DFT results

compound, symmetry, case, theory, remark, result
AuPO4, "C2/c, #15", electron carriers, r2SCAN + SOC, "The electrons are so heavy that they may hop rather than move in bands, which the calculation assumes", thermopower S with 1e+18 carriers/cm³ at 600 K -791 uV/K; thermopower S with 1e+19 carriers/cm³ at 600 K -593 uV/K; thermopower S with 1e+20 carriers/cm³ at 600 K -395 uV/K; thermopower S with 1e+21 carriers/cm³ at 600 K -199 uV/K
ordered MgSnAs0.5P1.5, "C2, #5", electron carriers, r2SCAN + SOC, -, thermopower S with 1e+18 carriers/cm³ at 600 K -402 uV/K; thermopower S with 1e+19 carriers/cm³ at 600 K -235 uV/K; thermopower S with 1e+20 carriers/cm³ at 600 K -182 uV/K; thermopower S with 1e+21 carriers/cm³ at 600 K -115 uV/K
Cu2MgSiTeSe3, "Cm, #8", electron carriers, HSE06 + SOC, -, thermopower S with 1e+18 carriers/cm³ at 600 K -374 uV/K; thermopower S with 1e+19 carriers/cm³ at 600 K -194 uV/K; thermopower S with 1e+20 carriers/cm³ at 600 K -96 uV/K
HgTe, "P3_221, #154", holes, HSE06 + SOC, -, thermopower S with 1e+18 carriers/cm³ at 600 K 619 uV/K; thermopower S with 1e+19 carriers/cm³ at 600 K 422 uV/K; thermopower S with 1e+20 carriers/cm³ at 600 K 226 uV/K; thermopower S with 1e+21 carriers/cm³ at 600 K 77 uV/K
Na2PdSe2, "Cmc2_1, #36", holes, r2SCAN + SOC, "The undoped crystal's own electrons and holes change the coefficient by 10 μV/K or more up to 10¹⁹ per cm³ at 900 K, and the second set's often at heavier doping and lower temperature too. Those values, of which some even have their sign reversed, hang on the gap, and on giving electrons and holes the same relaxation time. r2SCAN usually makes a gap too narrow. HSE06 gives these bands a gap of 1.54 eV", thermopower S with 1e+18 carriers/cm³ at 600 K 710 uV/K; thermopower S with 1e+19 carriers/cm³ at 600 K 520 uV/K; thermopower S with 1e+20 carriers/cm³ at 600 K 327 uV/K; thermopower S with 1e+21 carriers/cm³ at 600 K 166 uV/K
WGe2, Pnma, electrons, r2SCAN + SOC, "The undoped crystal's own electrons and holes change the coefficient by 10 μV/K or more up to 10²⁰ per cm³ at 300 K, up to 10²¹ at 600 K and up to 10²¹ at 900 K, and the second set's often at heavier doping and lower temperature too. Those values, of which some even have their sign reversed, hang on the overlap, and on giving electrons and holes the same relaxation time. HSE06 gives these bands no gap", thermopower S with 1e+18 carriers/cm³ at 600 K 9 uV/K; thermopower S with 1e+19 carriers/cm³ at 600 K 9 uV/K; thermopower S with 1e+20 carriers/cm³ at 600 K 6 uV/K; thermopower S with 1e+21 carriers/cm³ at 600 K -32 uV/K
double perovskite Cs2NaBiCl6, -, holes, HSE06 + SOC, -, thermopower S with 1e+18 carriers/cm³ at 600 K 760 uV/K; thermopower S with 1e+19 carriers/cm³ at 600 K 561 uV/K; thermopower S with 1e+20 carriers/cm³ at 600 K 362 uV/K; thermopower S with 1e+21 carriers/cm³ at 600 K 156 uV/K
La3YO6, Ia-3, electrons, r2SCAN + SOC, -, thermopower S with 1e+18 carriers/cm³ at 600 K -531 uV/K; thermopower S with 1e+19 carriers/cm³ at 600 K -334 uV/K; thermopower S with 1e+20 carriers/cm³ at 600 K -154 uV/K; thermopower S with 1e+21 carriers/cm³ at 600 K -41 uV/K
Cs2HgPdCl6, "I4/mmm, #139", holes, r2SCAN + SOC, "The undoped crystal's own electrons and holes change the coefficient by 10 μV/K or more up to 10¹⁸ per cm³ at 900 K, and the second set's often at heavier doping and lower temperature too. Those values hang on the gap, and on giving electrons and holes the same relaxation time. r2SCAN usually makes a gap too narrow. HSE06 gives these bands a gap of 2.15 eV", thermopower S with 1e+18 carriers/cm³ at 600 K 688 uV/K; thermopower S with 1e+19 carriers/cm³ at 600 K 490 uV/K; thermopower S with 1e+20 carriers/cm³ at 600 K 295 uV/K; thermopower S with 1e+21 carriers/cm³ at 600 K 121 uV/K
BaCu2SiTe4, "I222, #23", holes, r2SCAN + SOC, "The undoped crystal's own electrons and holes change the coefficient by 10 μV/K or more up to 10¹⁹ per cm³ at 300 K, up to 10¹⁹ at 600 K and up to 10²⁰ at 900 K, and the second set's often at heavier doping and lower temperature too. Those values, of which some even have their sign reversed, hang on the gap, and on giving electrons and holes the same relaxation time. r2SCAN usually makes a gap too narrow. HSE06 gives these bands a gap of 0.59 eV", thermopower S with 1e+18 carriers/cm³ at 600 K -21 uV/K; thermopower S with 1e+19 carriers/cm³ at 600 K 97 uV/K; thermopower S with 1e+20 carriers/cm³ at 600 K 126 uV/K
In2SiTe6, "C2/c, #15", holes, r2SCAN + SOC, "The undoped crystal's own electrons and holes change the coefficient by 10 μV/K or more up to 10¹⁹ per cm³ at 900 K, and the second set's often at heavier doping and lower temperature too. Those values, of which some even have their sign reversed, hang on the gap, and on giving electrons and holes the same relaxation time. r2SCAN usually makes a gap too narrow. HSE06 gives these bands a gap of 1.22 eV", thermopower S with 1e+18 carriers/cm³ at 600 K 678 uV/K; thermopower S with 1e+19 carriers/cm³ at 600 K 489 uV/K; thermopower S with 1e+20 carriers/cm³ at 600 K 292 uV/K; thermopower S with 1e+21 carriers/cm³ at 600 K 103 uV/K
Al3O3(PO4), R3m, electrons, HSE06 + SOC, -, thermopower S with 1e+18 carriers/cm³ at 600 K -475 uV/K; thermopower S with 1e+19 carriers/cm³ at 600 K -280 uV/K; thermopower S with 1e+20 carriers/cm³ at 600 K -111 uV/K
Zn2MoO4(SeO3), P21, holes, r2SCAN + SOC, "The holes are so heavy that they may hop rather than move in bands, which the calculation assumes", thermopower S with 1e+18 carriers/cm³ at 600 K 790 uV/K; thermopower S with 1e+19 carriers/cm³ at 600 K 592 uV/K; thermopower S with 1e+20 carriers/cm³ at 600 K 394 uV/K; thermopower S with 1e+21 carriers/cm³ at 600 K 197 uV/K
perovskite YScO3, -, electron carriers, r2SCAN + SOC, -, thermopower S with 1e+18 carriers/cm³ at 600 K -817 uV/K; thermopower S with 1e+19 carriers/cm³ at 600 K -618 uV/K; thermopower S with 1e+20 carriers/cm³ at 600 K -421 uV/K; thermopower S with 1e+21 carriers/cm³ at 600 K -233 uV/K
Ca4PtO6, "R-3c, #167", electron carriers, r2SCAN + SOC, -, thermopower S with 1e+18 carriers/cm³ at 600 K -806 uV/K; thermopower S with 1e+19 carriers/cm³ at 600 K -608 uV/K; thermopower S with 1e+20 carriers/cm³ at 600 K -410 uV/K; thermopower S with 1e+21 carriers/cm³ at 600 K -216 uV/K
As2TeSe2, "C2/m, #12", holes, HSE06 + SOC, -, thermopower S with 1e+18 carriers/cm³ at 600 K 628 uV/K; thermopower S with 1e+19 carriers/cm³ at 600 K 432 uV/K; thermopower S with 1e+20 carriers/cm³ at 600 K 248 uV/K; thermopower S with 1e+21 carriers/cm³ at 600 K 103 uV/K
FeGa3, "P4_2/mnm, #136", holes, HSE06 + SOC, -, thermopower S with 1e+18 carriers/cm³ at 600 K 684 uV/K; thermopower S with 1e+19 carriers/cm³ at 600 K 487 uV/K; thermopower S with 1e+20 carriers/cm³ at 600 K 292 uV/K; thermopower S with 1e+21 carriers/cm³ at 600 K 119 uV/K
Tl3TaS4, "I-43m, #217", electron carriers, HSE06 + SOC, -, thermopower S with 1e+18 carriers/cm³ at 600 K -595 uV/K; thermopower S with 1e+19 carriers/cm³ at 600 K -398 uV/K; thermopower S with 1e+20 carriers/cm³ at 600 K -211 uV/K; thermopower S with 1e+21 carriers/cm³ at 600 K -95 uV/K
Sm2(CN2)3, "C2/m, #12", holes, HSE, -, thermopower S with 1e+18 carriers/cm³ at 600 K 719 uV/K; thermopower S with 1e+19 carriers/cm³ at 600 K 520 uV/K; thermopower S with 1e+20 carriers/cm³ at 600 K 324 uV/K; thermopower S with 1e+21 carriers/cm³ at 600 K 142 uV/K
Ba2CaGa2P4, C2/m, holes, r2SCAN + SOC, "The undoped crystal's own electrons and holes change the coefficient by 10 μV/K or more up to 10¹⁹ per cm³ at 600 K and up to 10²⁰ at 900 K, and the second set's often at heavier doping and lower temperature too. Those values, of which some even have their sign reversed, hang on the gap, and on giving electrons and holes the same relaxation time. r2SCAN usually makes a gap too narrow. HSE06 gives these bands a gap of 0.86 eV", thermopower S with 1e+18 carriers/cm³ at 600 K 66 uV/K; thermopower S with 1e+19 carriers/cm³ at 600 K 466 uV/K; thermopower S with 1e+20 carriers/cm³ at 600 K 296 uV/K; thermopower S with 1e+21 carriers/cm³ at 600 K 108 uV/K
Al5C3N, P63/mmc, holes, r2SCAN + SOC, -, thermopower S with 1e+18 carriers/cm³ at 600 K 734 uV/K; thermopower S with 1e+19 carriers/cm³ at 600 K 536 uV/K; thermopower S with 1e+20 carriers/cm³ at 600 K 339 uV/K; thermopower S with 1e+21 carriers/cm³ at 600 K 158 uV/K
PbZrO3, Pba2, electrons, HSE06 + SOC, -, thermopower S with 1e+18 carriers/cm³ at 600 K -564 uV/K; thermopower S with 1e+19 carriers/cm³ at 600 K -367 uV/K; thermopower S with 1e+20 carriers/cm³ at 600 K -182 uV/K; thermopower S with 1e+21 carriers/cm³ at 600 K -50 uV/K
rhombohedral AgBiSe2, -, electron carriers, HSE06 + SOC, -, thermopower S with 1e+18 carriers/cm³ at 600 K -64 uV/K; thermopower S with 1e+19 carriers/cm³ at 600 K -270 uV/K; thermopower S with 1e+20 carriers/cm³ at 600 K -134 uV/K; thermopower S with 1e+21 carriers/cm³ at 600 K -60 uV/K
MgSiF6, "R-3, #148", holes, r2SCAN + SOC, "The holes are so heavy that they may hop rather than move in bands, which the calculation assumes", thermopower S with 1e+18 carriers/cm³ at 600 K 912 uV/K; thermopower S with 1e+19 carriers/cm³ at 600 K 714 uV/K; thermopower S with 1e+20 carriers/cm³ at 600 K 515 uV/K; thermopower S with 1e+21 carriers/cm³ at 600 K 317 uV/K
YCuSnSe2S, "Cmcm, #63", holes, r2SCAN + SOC, -, thermopower S with 1e+18 carriers/cm³ at 600 K 674 uV/K; thermopower S with 1e+19 carriers/cm³ at 600 K 477 uV/K; thermopower S with 1e+20 carriers/cm³ at 600 K 292 uV/K; thermopower S with 1e+21 carriers/cm³ at 600 K 138 uV/K
TlCuHfSe3, "Cmcm, #63", holes, HSE06 + SOC, -, thermopower S with 1e+18 carriers/cm³ at 600 K 564 uV/K; thermopower S with 1e+19 carriers/cm³ at 600 K 366 uV/K; thermopower S with 1e+20 carriers/cm³ at 600 K 174 uV/K; thermopower S with 1e+21 carriers/cm³ at 600 K 56 uV/K
Rb3VO(CO3)(O2)2, "Cm, #8", electron carriers, r2SCAN + SOC, "The electrons are so heavy that they may hop rather than move in bands, which the calculation assumes", thermopower S with 1e+18 carriers/cm³ at 600 K -765 uV/K; thermopower S with 1e+19 carriers/cm³ at 600 K -567 uV/K; thermopower S with 1e+20 carriers/cm³ at 600 K -368 uV/K; thermopower S with 1e+21 carriers/cm³ at 600 K -164 uV/K
CuAsS2, "Pnma, #62", electron carriers, r2SCAN + SOC, "The undoped crystal's own electrons and holes change the coefficient by 10 μV/K or more up to 10¹⁹ per cm³ at 600 K and up to 10²⁰ at 900 K, and the second set's often at heavier doping and lower temperature too. Those values hang on the gap, and on giving electrons and holes the same relaxation time. r2SCAN usually makes a gap too narrow. HSE06 gives these bands a gap of 1.15 eV", thermopower S with 1e+18 carriers/cm³ at 600 K -347 uV/K; thermopower S with 1e+19 carriers/cm³ at 600 K -437 uV/K; thermopower S with 1e+20 carriers/cm³ at 600 K -258 uV/K; thermopower S with 1e+21 carriers/cm³ at 600 K -59 uV/K
Ba4As2S, "I-42d, #122", holes, HSE06 + SOC, -, thermopower S with 1e+18 carriers/cm³ at 600 K 651 uV/K; thermopower S with 1e+19 carriers/cm³ at 600 K 453 uV/K; thermopower S with 1e+20 carriers/cm³ at 600 K 260 uV/K; thermopower S with 1e+21 carriers/cm³ at 600 K 79 uV/K
Mg3Te2Se, Cc, holes, HSE06 + SOC, -, thermopower S with 1e+18 carriers/cm³ at 600 K 666 uV/K; thermopower S with 1e+19 carriers/cm³ at 600 K 468 uV/K; thermopower S with 1e+20 carriers/cm³ at 600 K 278 uV/K; thermopower S with 1e+21 carriers/cm³ at 600 K 110 uV/K
BiAsS3, "Pnma, #62", holes, HSE06 + SOC, -, thermopower S with 1e+18 carriers/cm³ at 600 K 699 uV/K; thermopower S with 1e+19 carriers/cm³ at 600 K 500 uV/K; thermopower S with 1e+20 carriers/cm³ at 600 K 303 uV/K; thermopower S with 1e+21 carriers/cm³ at 600 K 114 uV/K
rhombohedral DyOF, -, holes, r2SCAN + SOC, -, thermopower S with 1e+18 carriers/cm³ at 600 K 780 uV/K; thermopower S with 1e+19 carriers/cm³ at 600 K 581 uV/K; thermopower S with 1e+20 carriers/cm³ at 600 K 383 uV/K; thermopower S with 1e+21 carriers/cm³ at 600 K 185 uV/K